DFT results

* Pb3HfZr2O9 (space group P3m1), +1.5% biaxial strain in the (0001) plane: PBEsol CBM effective mass 0.36 m_0
* orthorhombic Co3Ni3Cu2 (space group Pmm2, no. 25), +2% equibiaxial strain in (100), other strain components zero: EAM (force field) E(ε) − E(0) 9.730 meV atom⁻¹, avg. in-plane stress (+ = tension) 6.494 GPa